DFT results

transition state in the aqueous cleavage of the Zr-O bond of Zr(OSiH3)2(OH)-OSiH3 (a cluster model of a silicate of Zr) by acid hydrolysis with H3O⁺, 3 further explicit waters, etchant at 1 mol/L, hydrolysis; at this point: Zr-O breaks; B3LYP-D4/C-PCM; d(Zr–O) for the bond to the leaving group: 3.037 Å; magnitude of the imaginary wavenumber: 92 cm⁻¹
second activated complex formed as HF acts with H3O⁺ to break the Zr–O bond of Zr(OH)3-OZr(OH)3 (a cluster mimicking ZrO2) in aqueous solution, 3 further explicit waters, etchant at 1 mol/L, its parts already together, a path on which the metal first binds the new group; at this point: 2 H transfers; B3LYP-D4/C-PCM; d(Zr–O) for the bond to the leaving group: 1.988 Å; magnitude of the imaginary wavenumber: 462 cm⁻¹